Simulation summary

WPt$_6$Ni [P4/mmm, #123], neutral interstitial boron (B$_\text{i}$), 32-site supercell by r²SCAN+rVV10 => DOS within ~0.4 eV of E$_F$ 0.754 states/eV per atom, spin polarization ratio near the Fermi energy -21.70 %, total spin moment m$_s$ of the cell 3.64 Bohr magnetons, highest spin moment of any atom 0.989 Bohr magnetons
Sc$_5$As$_4$S [I4/m, #87], arsenic-site phosphorus (PAs), 1-in-16 replacement by DFT-PBEsol => DOS within ~0.4 eV of E$_F$ 0.239 states/eV per atom
LaZr$_4$Se$_8$ [R$\bar{3}$m, #166], zirconium-site titanium (TiZr) (site 2 of 2), 1-in-16 replacement by DFT-PBEsol => DOS within ~0.4 eV of E$_F$ 0.424 states/eV per atom
Ca$_2$RhPd$_3$Ge$_4$ [P$\bar{4}$m2, #115], palladium-site lithium (LiPd) (5-fold site), 8.33% Li substitution by optB88-vdW => DOS within ~0.4 eV of E$_F$ 0.466 states/eV per atom
Ra2ScPtO6 [Fm-3m], Cl substituting for O, 1 in 24 by DFT-HSE06 (remark: doubtful: the cells may be in different spin or electronic states, so their differences needn't come from the stated change) => DOS within ~0.4 eV of E$_F$ 0.378 states/eV per atom
Y$_2$Ir$_4$GaGe$_3$ [P$\bar{4}$m2, #115], neutral iridium vacancy (VIr) (site 3 of 3), 30-site supercell by DFT-PBEsol => DOS within ~0.4 eV of E$_F$ 0.485 states/eV per atom
Nb$_2$V$_2$CN$_3$ [P3m1, #156], neutral carbon vacancy (Vac$_\text{C}$), 32-site supercell by DFT-r2SCAN => DOS within ~0.4 eV of E$_F$ 0.421 states/eV per atom
HfCo$_2$P$_2$ [P$\bar{3}$m1, #164], neutral interstitial nitrogen (N$_\text{i}$), 30-site supercell by DFT-r2SCAN => DOS within ~0.4 eV of E$_F$ 0.593 states/eV per atom
InAl$_5$P$_4$Sb$_2$ [P3m1, #156], antimony-site tellurium (TeSb) (next to 1 Al and 3 In), 1-in-6 replacement by DFT-PBEsol => DOS within ~0.4 eV of E$_F$ 0.183 states/eV per atom
C15 TaCo$_2$, cobalt-site titanium (TiCo), 1-in-16 replacement by DFT-PBEsol => DOS within ~0.4 eV of E$_F$ 1.342 states/eV per atom, total spin moment m$_s$ of the cell 0.017 Bohr magnetons, highest spin moment of any atom 0.003 Bohr magnetons
BaIr [P63/mmc] by DFT-r2SCAN => DOS within ~0.4 eV of E$_F$ 1.157 states/eV per atom
Au$_5$AgSb [P4/mmm, #123], antimony-site arsenic (AsSb), 1-in-4 replacement by DFT-HSE06 => DOS within ~0.4 eV of E$_F$ 0.312 states/eV per atom
L12 NbRu$_3$ by OFR2 => DOS within ~0.4 eV of E$_F$ 1.112 states/eV per atom
Ir$_5$Ge$_7$ [I4mm, #107], iridium-site iron (FeIr) (5-fold site), 1-in-15 replacement by vdW-DF-cx => DOS within ~0.4 eV of E$_F$ 0.415 states/eV per atom
LaYRh$_2$Ge$_4$ [C2/m, #12], germanium-site tin (SnGe) (site 2 of 3), 1-in-16 replacement by DFT-PBEsol => DOS within ~0.4 eV of E$_F$ 0.434 states/eV per atom
MnFe$_2$Ge$_3$ [Cmmm, #65] by DFT-PBEsol => DOS within ~0.4 eV of E$_F$ 0.653 states/eV per atom, spin polarization ratio near the Fermi energy -44.27 %, highest spin moment of any atom 1.796 Bohr magnetons